Computed values

formula, symmetry, case, functional, remark, formation energy [eV]
orthorhombic ScTiN2, Pmmn, "V(N)^0 defect (next to 4 Sc and 2 Ti), 32-atom cell, from the pure elements", SCAN, doubtful: it includes the strain energy of another functional's geometry, 3.93